[DFT-HSE06] regular Si-Si bond with added F near the interface of nitrided SiO2 on Si(001), 1.2 Å into the Si from interface 1 (remark: one site in one model; not checked against measurements): binding energy (positive if bound) relative to interstitial F 8.7 Å into the Si (Fermi level at the VBM of Si) = 1.54 eV, binding energy (positive if bound) relative to interstitial F 8.7 Å into the Si (Fermi level at mid-gap of Si) = 1.54 eV, binding energy (positive if bound) relative to interstitial F 8.7 Å into the Si (Fermi level at the CBM of Si) = 1.46 eV